Calculated properties

unsupported (110) nanosheet comprising 8 cationic layers of t-HfO2 (P42/nmc), indices referred to a 3.6 × 3.6 × 5.2 Å cell, in-plane lattice parameters optimized, as-cut areas used, clean surfaces / r2SCAN+rVV10 (remark: this method missed its lab check) / cation layer 1–2 spacing change vs. bulk (layer 1 at surface, avg. of both sides) 4.1 % / cation layer 2–3 spacing change vs. bulk (layer 1 at surface, avg. of both sides) 1.9 % / cation layer 3–4 spacing change vs. bulk (layer 1 at surface, avg. of both sides) 1.1 % / cation layer 4–5 spacing change vs. bulk (layer 1 at surface, avg. of both sides) 0.8 %